First-principles data

Ni solute at the (11$\bar{2}$1)[1$\bar{1}$00] STGB in hcp Ru, with 1.19 solute atoms per square nanometre by RPBE (remark: the same calculation in r2SCAN missed its lab check) => most negative segregation energy among the sites, from the most stable site in bulk Ru (negative = attractive) -0.37 eV